First-principles data

Crystal; Symmetry; Case; Functional; Remark; Result; lab value
BeZnSe2; Pmn21; (110) surface, 10.2 Å film; r2SCAN+rVV10; -; electron affinity 3.7 eV; -
gallium-III(110) surface; -; 6.0 Å thick layer; r²SCAN; -; surface energy 0.6 J/m²; Ga (Cmce): mean surface energy = 0.77 J/m² (293 K)
IrPt2(10-10) surface; P-3m1; 21.5 Å thick layer; r²SCAN; -; "mean distance to the nearest neighbour 2.694 Å; distance between the film's outermost nuclei 20.60 Å; shortest distance between two atoms 2.618 Å"; -
Sr3HfV2O9; P-3m1; Fe substituting for V, 1 in 4; BEEF-vdW; doubtful: it includes the strain energy of another functional's geometry; substitution energy 3.9 eV; -
Ti2V2CrC5; R3m; neutral vacant C site (Va_C) (next to 3 Cr and 3 V), relative to the pure elements, supercell of 40 atoms; r²SCAN; doubtful: it includes the strain energy of another functional's geometry; formation energy -0.4 eV; -
Ti2NbSi6(001) surface; C222; 19.7 Å thick layer; r²SCAN; -; "mean distance to the nearest neighbour 2.562 Å; distance between the film's outermost nuclei 17.57 Å; shortest distance between two atoms 2.518 Å"; -
Sc4IrBi2; I4/mcm; -; r²SCAN; -; calculated band gap 0.0 eV; -
Mg12RhIn3; P4/mmm; Ga substituting for In (site 2 of 2), 1 in 6; GGA-PBEsol; -; density of states within about 0.4 eV of the Fermi level 0.435 states/eV per atom; -
MnHfAs2; P-3m1; P substituting for As (P_As) (next to 6 Hf), x_P = 6.25%; r²SCAN; -; "density of states within about 0.4 eV of the Fermi level 0.321 states/eV per atom; spin polarisation near the Fermi level 3.72 %; net spin moment of the cell 32.65 μB; largest spin moment on one atom 4.110 μB"; -
Rb2NbCl6; Fm-3m; -; PBEsol+DMFT; -; "largest lasting moment of a d shell in the paramagnet 0.912 μB; largest instantaneous moment of a d shell 1.592 μB"; -
MgGaAlSeS2Te; P1; -; r²SCAN; -; electron effective mass 0.29 electron masses; -
La14AlSn; P4/mmm; neutral vacant La site (Va_La) (site 2 of 5), relative to the pure elements, supercell of 32 atoms; r²SCAN; -; formation energy 1.3 eV; -
infinite-layer SrCuO2; P4/mmm; Zn substituting for Cu, 1 in 8; GGA-PBEsol; -; density of states within about 0.4 eV of the Fermi level 0.160 states/eV per atom; -
Al4PAsSb2; I-4; Cd substituting for Al (Cd_Al), on 1 of 16 sublattice sites; HSE; -; "calculated widest gap near the Fermi level 1.518 eV; calculated gap between filled and empty levels 0.000 eV"; -
ordered LaP0.8As0.2(001) surface; Immm; 10.6 Å thick layer; SevenNet-l3i5 (machine-learned potential); -; surface energy 1.1 J/m²; -
dizirconium silicide(100) surface; I4/mmm; 9.7 Å thick layer; r²SCAN; -; surface energy 1.9 J/m²; -
pyrite-type PdN2; Pa-3; Be substituting for Pd, 1 in 8; MACE-MPA-0 (machine-learned potential); -; substitution energy -0.4 eV; -
YAgSe2(100) surface; P-421m; 13.2 Å thick layer; GGA-PBEsol; -; electron affinity 4.6 eV; -
ScGeTaO6; P42nm; Pb substituting for Sc, 1 in 4; GGA-PBEsol; doubtful; "net spin moment of the cell 0.500 μB; largest spin moment on one atom 0.095 μB"; -
Cd6S5Te; C2; (100) surface, 6.3 Å film; GGA-PBEsol; -; electron affinity 4.1 eV; -
Ca2MnI6; P-31m; -; SOGGA; doubtful; electron effective mass 2.33 electron masses; -
Mg6CrMnO8; P4/mmm; neutral vacant O site (Va_O) (next to 4 Mg and 2 Mn), 32-atom supercell; GGA-PBEsol; -; "density of states within about 0.4 eV of the Fermi level 0.164 states/eV per atom; spin polarisation near the Fermi level -28.99 %; net spin moment of the cell 16.14 μB; largest spin moment on one atom 3.832 μB"; -
Ca3Mg3Pd5AuGa6; P31m; pair in the far arrangement; r²SCAN; -; "density of states within about 0.4 eV of the Fermi level 0.377 states/eV per atom; interaction energy of the pair (negative for attraction) -0.010 eV"; -
WIr2Ga; -; (110) slab, t ≈ 10 Å, outermost Ga atoms replaced with Sn; r²SCAN; -; work function 4.5 eV; -